Calculated properties

According to rev-vdW-DF2//r2SCAN+rVV10, the reaction O-H* + BCl3 → O-BCl2* + HCl (first ligand exchange) on α-Al₂O₃(0001), chlorinated, with terminal Cl and bridging OH coverages of 5.1 and 5.1 nm⁻² (computational cell spanning 1.37 nm^2) (remark: r2SCAN+rVV10 missed its lab check on barriers; other bonds change too) has a reverse barrier (from the adsorbed products) of 0.82 eV.

According to HSE06, Hf on Si's site next to interstitial O in β-Si3N4 (P63/m) (charge -1, spin 1/2, about C1 symmetry, nucleus: Si with 4 N at 1.76 to 1.85 Å and 1 O at 1.79 Å, 1.79 Å from the atom with the most spin) (remark: this charge is never the stable one; the isotropic part lacks core polarization) has an isotropic ²⁹Si hyperfine coupling a of 28.0 MHz and an axial ²⁹Si hyperfine coupling b (A∥ = a + 2b) of -1.19 MHz.

According to r2SCAN, Hf migration by the vacancy mechanism in NbSi2 (P6222) (on Nb's site, paired with a vacancy of Nb, rich limits set by the pure elements or spontaneous vacancies, ignoring other compounds) (remark: this method missed its lab check; an upper bound; diffusion in real samples may be far faster) has an activation energy of diffusion with equilibrium vacancies (Nb-rich) of 8.75 eV and an activation energy of diffusion with equilibrium vacancies (Si-rich) of 7.14 eV.

At the HSE06 level, V_O near the interface of orthorhombic HfO₂ with its (100) face on amorphous SiO₂ (4.5 Å into the orthorhombic HfO2 from interface 2, at a site bonded to 3 Hf, Fermi level at the VBM of orthorhombic HfO2, against O2 molecules) (remark: one site in one model; not checked against measurements) shows a formation energy (charge +2) of -0.95 eV, a formation energy (charge +1) of 2.59 eV, a formation energy (charge 0) of 6.63 eV, a formation energy (charge -1) of 11.97 eV and a formation energy (charge -2) of 17.30 eV.

At the PBEsol on r2SCAN geometries level, bismuth substituting for aluminum in cubic ScAl (No. 221) (remark: not checked against measurements) shows a solution energy (against bulk Bi and bulk Al) of 0.90 eV.

According to rev-vdW-DF2, the reaction Si₃H₈* + F* -> SiH₃SiH₂SiH₂* + HF* on silicon-terminated Mo₃Si(110) precovered with 14.8 F/nm² (periodic surface cell of 1.35 square nanometres) (remark: this method missed its lab check on clean surfaces' barriers; the surface itself rearranges; the layer rearranges into a lower form than its reference; it may split as it lands; the layer has a lower arrangement that the search missed; the barrier may be too high, as the path starts above the reactants' lowest state; the layer rearranges into a higher form than its reference, and a lower one may exist; may include a further rebuilding of the surface) has an activation barrier from the separately adsorbed reactants of 2.43 eV.

At the harmonic transition-state theory on optB88-vdW//rev-vdW-DF2 level, the H-abstraction step Mo((CH₃)₃CN)2(N(CH₃)₂)2* → Mo((CH₃)₃CN)2(CH₃NCH₂)(N(CH₃)₂)* + H* on Mo(321) with a CH₃ precoverage of 5.4 per nm² (periodic surface cell of 1.67 square nanometres) (remark: the same calculation in rev-vdW-DF2 missed its lab check on clean surfaces' barriers; the barrier may be far too high, as the path may not begin at the reactant's lowest pose; the layer rearranges into a higher form than its reference, and a lower one may exist; the search may have missed a lower arrangement of the layer; may be too fast, as any rise to the separated fragments isn't counted) shows a log10 of the reaction probability per collision from the gas (300 °C, if the layer doesn't block it) of -8.0.

According to HSE06-D3(BJ)//r2SCAN+rVV10, the reaction Al* + 3 F* + 3 CH3SH(g) → Al vacancy + Al(SCH3)3(g) + 3 HF(g) at a top Al atom (originally bonded to 6 F) on (011̄2) surface of α-AlF₃ at its hexacoordinate site (in-plane supercell area: 1.92 nm2) (remark: r2SCAN+rVV10 missed its lab check on which materials etch) has an overall reaction energy per atom removed of 7.25 eV.

According to PBEsol, a 2-atom In cluster on TiN(111) capped by 1 ML NH occupying the N sites of the following layer (no reaction with the surface) (remark: the same calculation in r2SCAN+rVV10 missed its lab check; the heaped form may be barely stable, or a saddle; an idealized termination) has an energy of the heaped or upright form less the flat-lying form of 0.96 eV.

According to r2SCAN, a Zn atom (with a share of the trapped electrons; neighbours O at 1.96, 2.01 and 2.21 Å; nearest metal Ga at 2.38 Å; 1.82 Å from the defect) at an O vacancy with one H 4.0 Å away (charge -1; as H on metal; the missing O was bonded to 2 Ga and 2 Zn; the metals nearest to the vacant site are Ga at 1.3 Å, Zn at 1.8 Å, Zn at 2.1 Å, Zn at 3.2 Å and Zn at 3.4 Å) in a-GaZnO (Ga:Zn = 1:1) (remark: such values missed their lab check; a learned potential made the glass; metals trap two of the electrons) has a quadrupole coupling C_Q of ⁶⁷Zn of 20.8 MHz and a field-gradient asymmetry η of 0.71.

According to r2SCAN-D4/SMD//B3LYP-D4, the aqueous-phase reaction in which the ClO⁻ anion oxidizes the Si-H bond of a Si(SiH₃)(OH)₂-H cluster used to model silicon (microsolvated by 3 additional H2O, c(etchant) = 1 mol/L, oxidation in multiple steps) (remark: this method missed its lab check; the change with temperature is unreliable; only the oxidant's O transfer was searched, and its Cl transfer may be much faster) has a log10 of the Eyring rate per bond in s⁻¹ (80 °C, 1 mol/L of etchant) of 7.2.

At the r2SCAN on r2SCAN+rVV10 geometries level, an N atom (bonded to 2 C and Sn, and to W of the surface; one of 2 alike) of intact adsorbed Sn(NMe2)4 on clean W(110) (adsorbed at a surface density of 0.88 × 10¹⁴ per cm²) (remark: at best metastable, as a reacted form is lower) shows a Bader charge of N (ground state) of -1.28 e, a Bader charge of N (with the core hole, counting its charge) of -1.23 e and an adsorbate's gain of Bader electrons with the core hole (which overstates the charge transfer) of 0.64.

At the harmonic transition-state theory on RPBE//rev-vdW-DF2 level, the reaction Ru(dmbd)(CO)3* + O* → Ru(dmbd)(CO)2* + CO2* on Ru(10-15) precovered with 5.9 O per nm² (1.69 nm² cell, dmbd: 2,3-dimethylbutadiene) (remark: the layer rearranges into a higher form than its reference, and a lower one may exist; the search may have missed a lower arrangement of the layer; may be too fast, as any rise to the separated fragments isn't counted) shows a log10 of the forward rate constant in s⁻¹ (200 °C, per site at unit coverages) of -1.4, a log10 of the forward rate constant in s⁻¹ (300 °C, per site at unit coverages) of 1.1 and a log10 of the forward rate constant in s⁻¹ (400 °C, per site at unit coverages) of 2.9.

At the rev-vdW-DF2 level, an ordered monolayer of the amine C8H19N (R-NH2 → RNH2*, R = octyl) on bare (101̄0) surface of GaN (3.04 molecules/nm², 1 per cell) (remark: this kind of calculation missed its lab check; such changes were mostly too negative; protons moved, so the layer isn't quite the equation's product) shows a change in work function on coating (the step in the vacuum level, with no band bending) of -0.76 eV.

According to r2SCAN with HSE06 band edges, nitrogen substituting for phosphorus in tetragonal InAlP₂ (No. 115) (remark: a charge may not be stable; a further charge may be stable) has a highest stable charge of 0.00 e and a lowest stable charge of -2 e.

According to PBEsol ΔSCF on r2SCAN+rVV10 geometries, a C atom (bonded to 3 H and N; one of 8 alike) of intact adsorbed Hf(NMe2)4 on clean (101̄0) surface of AlN (adsorbed at a surface density of 0.59 × 10¹⁴ per cm²) (remark: its lab check passed, but had no case like this; partly dissociated, with a bond stretched by over 18%) has a core-level C 1s binding energy (from the vacuum level of the adsorbate-free surface, calibrated to one measured line) of 291.03 eV.